First-principles data

Formula; System; Theory; Remark; Result
Cl-covered Ge(001)-2×1; "reaction GeH4(g) + Cl* → GeH3* + HCl(g) (exchange with a surface group; the two bonds swap partners) at a surface Ge atom, 2.56 nm² cell"; HSE06-D3(BJ)//r2SCAN+rVV10; not checked against measurements; "reactant adsorption energy (negative if bound) -0.18 eV; energy change on going from the separated reactants to the separated products -0.12 eV; pre-desorption reaction energy, from separated reactants to adsorbed products -0.22 eV; energy cost of desorbing the gaseous product from the surface 0.11 eV"
α-cristobalite SiO2(101) surface with 4.9 single silanol groups/nm²; "reaction O-ZrCl(OH)2* + H2O → O-Zr(OH)3* + HCl (co-reactant's ligand exchange; following O-H* + ZrCl4 → O-ZrCl3* + HCl and then O-ZrCl3* + H2O → O-ZrCl2(OH)* + HCl and then O-ZrCl2(OH)* + H2O → O-ZrCl(OH)2* + HCl; the grafted Zr is bonded to one O and one OH of the surface), simulation cell of area 1.63 nm²"; r2SCAN+rVV10; not checked against measurements; "E_ads before reaction (negative = bound) -0.81 eV; final-state energy with the by-product desorbed, referenced to the isolated reactants 0.40 eV; pre-desorption reaction energy E_rxn (vs. separated reactants) -0.01 eV; ΔE for desorption of the volatile product 0.41 eV"
Si(110):H with one H per top Si; etch step (*Si)(*SiH)2SiBr + Br(g) → (*SiH)2SiBr2 + *Si• (Br• breaking the Si-Si back bond), cell area 1.25 nm²; r2SCAN+rVV10; "not checked against measurements; without the halogen atom's spin-orbit coupling"; "reactant adsorption energy before reaction (negative means binding) -0.51 eV; ΔE_rxn (separated reactants → product) -1.11 eV"
OH/NH-terminated β-Si3N4(0001) (6.0 OH/nm², 6.0 NH/nm²); etch step (*N)2(*NH)Si(OH) + H2O(g) → (*N)(*NH)Si(OH)2 + *NH (H2O breaking the Si-N back bond (to *N), with a neighbouring group of the surface as the proton's relay), in-plane cell area of 1.50 nm²; HSE06-D3(BJ)//r2SCAN+rVV10; "not checked against measurements; the surface is metastable, as it has a lower form"; "E_ads of the reactant (negative if bound) -0.58 eV; ΔE (separated reactants → product) 0.77 eV; reaction energy ΔE at the best site identified (product minus isolated reactants) 0.11 eV"